When ScAlCl6 (C2) is calculated with rVV10, the ΔE$_f$ is -2.0 eV atom⁻¹. When orthorhombic Li$_3$Ti$_3$Ir$_3$Sn$_2$Si (Imm2, orthorhombic) is calculated with mBEEF, the ΔE$_f$ is -0.8 eV atom⁻¹. When Be2Si2N3Sb (C2) is calculated with r²SCAN+D3(BJ) (remark: doubtful: it includes the strain energy of another functional's geometry), the ΔE$_f$ is -0.6 eV atom⁻¹. When tetragonal intermetallic LaTiIr$_2$Ga (I-4m2, tetragonal) is calculated with HSE06 hybrid DFT, the ΔE$_f$ is -0.9 eV atom⁻¹.